Calculated properties

| formula | symmetry | case | method | result |
|---|---|---|---|---|
| Ta2Nb3As5 | C2/m | - | r2SCAN | volumetric mass density 8.957 g/cc; average nearest-neighbor distance 2.596 Å; length of lattice vector a 12.61 Å; lattice constant b 3.429 Å; unit-cell edge length c 9.404 Å; conventional-cell β 112.2 deg |
| CaGaGeH | P3m1 | +2% biaxial strain in the (0001) plane | LDA | lowest optical-branch frequency at the BZ center (negative for an imaginary mode) 146.1 1/cm |